DFT results

Formula	Symmetry	System	Theory	Remark	Result
α-cristobalite SiO2(101) with 4.9 single silanols per nm²	-	band of the O-H stretch of hydrogen-bonded OH bonded to Si (the higher in wavenumber of 2 such; one mode per cell) at the reacting site after the step O-H* + SiMe3(OMe) → O-SiMe2(OMe)* + CH4, 1.6 nm² cell	PBEsol	the product may have lower forms	mean length of the stretching bonds 0.987 Å
amorphous oxide of Ga and Zn in the atomic ratio 1:1	-	O atom (bonded to 1 Ga and 2 Zn at 1.84 to 1.99 Å), pristine structure from quench run 5	HSE06 on r2SCAN geometries	such values missed their lab check; a learned potential made the glass	quadrupole coupling C_Q of ¹⁷O 4.64 MHz
m-hafnia	-	defect pair of a Ba-for-Hf substitution and a S-for-O substitution, charge -2, on the O site with 3 Hf at 2.04 to 2.14 Å, atom: Hf with 6 O at 2.02 to 2.25 Å and 1 S at 2.44 Å, 2.4 Å from the defect	r2SCAN	-	Bader charge of Hf (ground state) 2.52 e; change in the Bader charge of Hf (from the perfect crystal) -0.13 e
SiC	P63mc	(01-12) surface, 4H polytype, 16.5 Å slab, relaxed in the 1×1 cell, a cut that shares one atomic plane's atoms between the two sides, with C outermost on both sides, on one of the slab's two faces, for the C atom 0.17 Å below the outermost atom	r2SCAN	may depend on the slab's thickness	outward displacement from the bulk site -0.19 Å; lateral displacement from the bulk site 0.87 Å; Bader charge -1.34 e; shortest C-C distance 1.387 Å; atomic magnetic moment 0.01 μB
Sc,P-codoped polar orthorhombic Hf₀.₅Zr₀.₅O₂ (Pca2₁) with 6.25% Sc and 6.25% P on the cation sites	-	stress-free, one Hf₁₄Zr₁₄Sc₂P₂O₆₄ SQS, monodomain, 1 = long axis, 3 = polarization direction with fluorite as the nonpolar reference	LDA	not checked against measurements; uncertain, as one strain is very soft; linear only in small strains	piezoelectric constant d31 0.8 pm/V; piezoelectric constant d32 -4.0 pm/V; piezoelectric constant d15 2.8 pm/V; piezoelectric constant d24 9.9 pm/V
pristine Ru(0001)	-	band of the skeletal bend at N bonded to two C and two Ru (mixed with the Ru-C stretch of CH2 bonded to N and Ru; one mode per cell) at the reacting site after the step NMe2* → MeN=CH2* + H* (earlier: NMe2 is adsorbed alone), cell covering 1.0 square nanometres	rev-vdW-DF2	not checked against measurements; the product may have lower forms	infrared intensity (per cell, field normal to the surface) 0.0 km/mol
HfZrO4	Cmmm	K on Hf's site, with the pure elements as reservoirs	HSE06	a hybrid suits this metal reservoir poorly; not checked against measurements	formation energy with Fermi level in mid gap 8.78 eV; most stable charge with Fermi level in mid gap -3 e; formation energy with Fermi level at valence band top (charge -3) 16.81 eV
HCOOH* + Br* → HCOO* + HBr* on Mo(321) predosed to 6.3 Br per nm²	-	1.11 nm² of surface per periodic cell	harmonic transition-state theory on RPBE//rev-vdW-DF2	the layer rearranges into a higher form than its reference, and a lower one may exist	log10 of the forward rate constant in s⁻¹ (200 °C, per site at unit coverages) -0.4; log10 of the forward rate constant in s⁻¹ (300 °C, per site at unit coverages) 2.0; log10 of the forward rate constant in s⁻¹ (400 °C, per site at unit coverages) 3.7; log10 of the backward rate constant in s⁻¹ (300 °C, per site at unit coverages) 1.9